Computed values

Formula; Case; Method; Remark; Apparent activation energy relative to the gas-phase reactant [eV]
elementary step SiH3OC(CH3)(CHC(CH3)(O))(ads) → acac(ads) + SiH3(ads) on the Ru(0001) surface; acac: acetylacetonate; optB88-vdW//rev-vdW-DF2; "the same calculation in rev-vdW-DF2 missed its lab check; it probably has a faster way to split; only an estimate, as no saddle converged; a reactant or product has no intact minimum"; -2.95
the reaction N2H4* → NH2NH* + H* on Mo(110) precovered with 8.0 O per nm²; 1.12 nm² cell; optB88-vdW//rev-vdW-DF2; "the same calculation in rev-vdW-DF2 missed its lab check on clean surfaces' barriers; the barrier may be too high, as the path starts above the reactants' lowest state; any barrier to entering the layer is left out"; -0.67